According to r2SCAN meta-GGA, indium hafnium nitride (InHf4N3) (P63/mmc) has a CIELAB lightness L* of 83, a CIELAB a* of -3, a b* of 1 and a C* (CIELAB color) of 3. According to r2SCAN meta-GGA, hafnium iron silicide (HfFeSi2) (Immm) has an E_f of -0.58 eV per atom. At the r²SCAN+rVV10 shifted to the HSE06 gap level, C10H4S4 (C2221) shows a refractive index extrapolated to infinite wavelength of 2.04, an electronic dielectric constant of 4.17, a 589 nm refractive index of 2.13, a birefringence in the long-wavelength limit of 0.220, a birefringence at 589 nm of 0.246 and an Abbe's number of 16. At the r²SCAN+U level, manganese hafnium fluoride (Mn2HfF8) (C2/m) shows an absolute value of the spin moment μS at the Mn site (SOC included) of 4.25 μB.